DFT results

Task: estimate the HISS result for a H–Si defect pair (Hᵢ–Si_{C}) in 4H-SiC (quasi-cubic (k) C site, total magnetic moment 0 μB for q = +1 and 1 μB for q = 0, metastable configuration for q = 0) (remark: one charge is never the lowest (negative U); this method missed its lab check).
Answer: transition level above valence band (+1/0) 2.58 eV and transition level below conduction band (+1/0) 1.10 eV

Task: estimate the r2SCAN on r2SCAN+rVV10 geometries result for a surface O atom (bonded to H and Si, and to Ni of the adsorbate; 0.4 Å below the adsorbate-free surface's top heavy atom) beside the adsorbed product of the step O-H* + Ni(iPr-amd)2 → O-Ni(iPr-amd)* + HiPr-amd (iPr-amd = N,N'-diisopropylacetamidinato) on (101)-oriented α-cristobalite SiO₂ with a single-silanol surface concentration of 4.9 × 10¹⁴ cm⁻² (surface coverage 0.61 nm⁻²) (remark: the product may have lower forms).
Answer: Bader charge of O (ground state) -1.44 e and Bader charge of O (with the core hole, counting its charge) -0.88 e

Q: What does HSE06 on r2SCAN geometries give for an O atom (bonded to 1 In, 1 Ga and 1 Zn; 2.67 Å from the defect) at an O vacancy holding one H (charge -1; as H on metal; the missing O was bonded to 2 Ga and 1 Zn; nearest metals Ga at 1.5 Å, Ga at 1.7 Å, Zn at 2.3 Å, Ga at 3.2 Å and Ga at 3.3 Å) in amorphous indium gallium zinc oxide with an atomic ratio of In:Ga:Zn = 1:3:2 (remark: such values missed their lab check; a learned potential made the glass; metals trap two of the electrons, and in HSE06 such forms are almost never as stable as charge +1)?
A: The quadrupole coupling C_Q of ¹⁷O is 6.23 MHz.

Q: What does optB88-vdW//rev-vdW-DF2 give for the reaction SiCl₄* → SiCl₃* + Cl* on Si-terminated Mo₃Si(110) precovered with 7.4 Cl per nm² (supercell area of 1.35 nm²) (remark: the same calculation in rev-vdW-DF2 missed its lab check on clean surfaces' barriers; the layer rearranges into a higher form than its reference, and a lower one may exist)?
A: The activation barrier from the adsorbed reactant is 1.80 eV and the energy of the transition state relative to the gas-phase reactant is 1.33 eV.

Task: estimate the RPBE//rev-vdW-DF2 result for the reaction HfCp2(NH)Cl* → HfCp2(NH)* + Cl* on Hf/N-terminated HfN(100) (remark: this method puts whole depositions too far uphill; an adsorbate's ring lies on the surface, and has nearly left its metal).
Answer: reaction energy (each species adsorbed separately) -0.46 eV

Task: estimate the r2SCAN result for Ti on Zr's site next to interstitial O in monoclinic ZrO2 (space group P21/c) (in its lowest form at each charge) (remark: not checked against measurements).
Answer: transition level above valence band (0/-2) 1.53 eV, pressure coefficient of the transition level's height above the valence band (0/-2) -19 meV/GPa and pressure coefficient of the transition level's depth below the conduction band (0/-2) 20 meV/GPa

Q: What does rev-vdW-DF2//r2SCAN+rVV10 give for the removal of one surface atom as ZnCl2(g) on amorphous InGaZnO₄ with OH (rearranged, 5.2 HCl adsorbed per nm²) (1.16 nm² supercell) (remark: not checked against measurements; a rebuilt layer, which a real surface needn't reach; an upper bound; one patch of a glass that a learned potential made)?
A: The removal energy (at the easiest site found, with any ligands taken from the surface) is 2.33 eV.

Q: What does r2SCAN give for (Hf, C)-codoped Al₀.₆₇Sc₀.₃₃N in the layered hexagonal structure (buckling fixed at zero, 4.17% cation and 4.17% anion substitution, respectively) (unstressed, disorder represented by a single Al₃₀Sc₁₆Hf₂C₂N₄₆ quasirandom cell) (remark: the same calculation in HSE06 missed its lab check)?
A: The calculated band gap (counting any defect levels) is 1.2 eV.